Q: What does DFT (LDA) give for SrCaMg$_2$Cu$_4$ in #123?
A: The density of states within about 0.4 eV of the Fermi level is 0.427 states/eV per atom.

Q: What does DFT-r2SCAN give for Co9B2Ge4 in I-42m (+1.5% uniaxial strain along [001])?
A: The density of states within about 0.4 eV of the Fermi level is 0.611 states/eV per atom, the spin polarisation near the Fermi level is -31.14 %, the largest spin moment on one atom is 0.934 μB, the energy relative to the unstrained cell is 1.807 meV/atom and the uniaxial stress, positive in tension is 3.325 GPa.

Task: estimate the DFT (LDA) result for Pb$_2$Bi$_2$Te$_5$ in #164.
Answer: density of states within about 0.4 eV of the Fermi level 0.402 states/eV per atom

Q: What does DFT-HSE06 give for Mg$_3$HfIr$_8$ in #156 (keeping the Mg$_3$HfCo$_8$ lattice)?
A: The density of states within about 0.4 eV of the Fermi level is 0.309 states/eV per atom.

Q: What does DFT-HSE06 give for Nb$_4$Mn$_4$Ni$_4$Zn$_3$Ga in #215?
A: The density of states within about 0.4 eV of the Fermi level is 0.312 states/eV per atom.

Q: What does DFT-PBEsol give for Co$_3$Ni$_3$GeSi$_5$ in #25?
A: The density of states within about 0.4 eV of the Fermi level is 0.419 states/eV per atom, the spin polarisation near the Fermi level is -20.26 % and the largest spin moment on one atom is 0.468 μB.

Q: What does DFT-HSE06 give for MgSn$_2$HgSe$_4$ in #10?
A: The density of states within about 0.4 eV of the Fermi level is 0.160 states/eV per atom.

Task: estimate the DFT-PBEsol result for In$_2$Ga$_2$ZnCuO$_8$ in #6 (uniaxial ε_[010] = +2%, ε$_⊥$ = 0).
Answer: density of states within about 0.4 eV of the Fermi level 0.160 states/eV per atom, spin polarisation near the Fermi level -80.81 %, largest spin moment on one atom 0.608 μB, energy relative to the unstrained cell 2.724 meV/atom and uniaxial stress, positive in tension 4.287 GPa

Q: What does DFT-PBEsol give for Fe$_6$Co$_2$Pt$_3$Ni in #38 ((100)-plane biaxial strain: +2.25%, cell clamped out of plane)?
A: The density of states within about 0.4 eV of the Fermi level is 0.998 states/eV per atom, the spin polarisation near the Fermi level is -43.90 %, the largest spin moment on one atom is 2.822 μB and the mean in-plane stress, positive in tension is 8.982 GPa.

Task: estimate the BEEF-vdW result for Pd$_6$AuCu$_2$Sn$_3$ in #47 ((010) in-plane biaxial strain of -0.75%).
Answer: density of states within about 0.4 eV of the Fermi level 0.474 states/eV per atom, energy relative to the unstrained cell 0.860 meV/atom and mean in-plane stress, positive in tension -0.847 GPa

Task: estimate the WC result for Zr3Sc3Rh4In6 in Amm2.
Answer: density of states within about 0.4 eV of the Fermi level 0.600 states/eV per atom

Q: What does DFT-HSE06 give for RuCo$_2$Ni$_2$Si$_{10}$ in #160 (external pressure of 3 GPa)?
A: The density of states within about 0.4 eV of the Fermi level is 0.200 states/eV per atom.